Calculated properties

Crystal  Space group  Case  Theory  Remark  Result
isolated neutral Cl–Y diatomic system  -  state: lowest found, energy reference: free atoms  scalar-relativistic LDA  not checked against measurements  interaction energy (1.1 Å apart) 79.92 eV; interaction energy (1.2 Å apart) 53.24 eV; interaction energy (1.3 Å apart) 34.80 eV; interaction energy (1.4 Å apart) 21.48 eV; interaction energy (1.5 Å apart) 12.37 eV; interaction energy (1.6 Å apart) 6.047 eV
cubic O3Y2  No. 206  N dopant on an O site adjacent to a F dopant on an O site, lowest formation energy configuration for each q  r²SCAN  the pair may not be bound; the supercell may bias an open shell's anisotropy; not checked against measurements  lowest principal value of the elastic dipole (positive if it expands the crystal) (charge +3, Fermi level at the valence band top) 1.9 eV; middle principal value of the elastic dipole (positive if it expands the crystal) (charge +3, Fermi level at the valence band top) 7.3 eV; highest principal value of the elastic dipole (positive if it expands the crystal) (charge +3, Fermi level at the valence band top) 12.4 eV
reaction Ru(dmbd)(CO)3* → Ru(CO)3* + dmbd* on Ru(0001) precovered with 0.6 dmbd per nm²  -  1.59 nm² cell, dmbd: 2,3-dimethylbutadiene  rev-vdW-DF2  this method missed its lab check on clean surfaces' barriers; a ligand is bound by another atom than usual; DFT didn't follow the whole path  activation barrier from the adsorbed reactant 1.37 eV
P4mm PbTiO3(001) ferroelectric capacitor with SrO-terminated SrRuO3(001) top and bottom electrodes in short circuit  -  17 cation-containing layers, TiO2 facing the electrodes, cubic SrRuO3 perovskite strained into registry with the film, atomically abrupt, monodomain  RPBE on r²SCAN+rVV10 geometries  the same calculation in HSE06 missed its lab check; sensitive to spin; carriers spilled into the film in r2SCAN+rVV10, so barriers and fields reflect a pinned band edge, not the interface  electron barrier (interface that the polarization points away from) 1.20 eV; electron barrier (interface that the polarization points toward) -0.12 eV; hole barrier (interface that the polarization points away from) 0.47 eV; hole barrier (interface that the polarization points toward) 1.78 eV
clean amorphous HfO2 surface  -  etch step CF4(g) → CF3 (on 1 O) + F (on 1 Hf) (CF4 breaking its C-F bond), 1.19 nm^2 surface supercell  transition-state theory on ωB97M-V//r²SCAN+rVV10  not checked against measurements; one patch of a glass that a learned potential made  log10 of the rate of crossing the barrier in s⁻¹ (from the gas at 1 Torr, per free site, 25 °C) -22.2; log10 of the rate of crossing the barrier in s⁻¹ (from the gas at 1 Torr, per free site, 250 °C) -11.7; log10 of the rate of crossing the barrier in s⁻¹ (from the gas at 1 Torr, per free site, 600 °C) -6.0; log10 of the rate constant of crossing the barrier in s⁻¹ (from the adsorbed state, 25 °C) -19.0; log10 of the rate constant of crossing the barrier in s⁻¹ (from the adsorbed state, 250 °C) -5.6; log10 of the rate constant of crossing the barrier in s⁻¹ (from the adsorbed state, 600 °C) 1.6
α-quartz O2Si  -  F dopant on an O site adjacent to a F dopant on an O site, charge -1, spin 1/2, about C1 symmetry, nucleus: O with 2 Si at 1.58 to 1.70 Å, 1.7 Å from the atom with the most spin  r²SCAN on HSE06 geometries  this charge is never the stable one; in a test radical the isotropic part was over 25% off the all-electron value  isotropic ¹⁷O hyperfine coupling a -100 MHz; axial ¹⁷O hyperfine coupling b (A∥ = a + 2b) -6.94 MHz
cyclo[C(CH2CH3)(SiI)CHCHCHCH]/CoSi2(111) adsorption system (Si-terminated surface)  -  -  rev-vdW-DF2  -  shortest bond from adsorbate Si to surface Co 2.23 Å; shortest bond from adsorbate Si to surface Si 2.38 Å; shortest bond from adsorbate C to surface Si 1.99 Å; longest C-C bond length within the adsorbate 1.59 Å; C-Si bond length within the adsorbate 1.95 Å; Si-I bond length within the adsorbate 2.52 Å
amorphous In-Ga-Zn-O (In:Ga:Zn = 2:1:1)  -  nearest metal to an H on metal at an O vacancy holding one H (charge +1)  LAK on r²SCAN geometries  such values missed their lab check; a learned potential made the glass; some sites include a lasting rearrangement of the glass  size of the quadrupole coupling C_Q of ⁶⁷Zn (mean over 6 sites where that is Zn) 21.6 MHz; size of the quadrupole coupling C_Q of ⁶⁷Zn (lowest of 6 sites where that is Zn) 15.8 MHz; size of the quadrupole coupling C_Q of ⁶⁷Zn (highest of 6 sites where that is Zn) 32.4 MHz; scatter (1σ) of the size of the quadrupole coupling C_Q of ⁶⁷Zn (over 6 sites where that is Zn) 5.9 MHz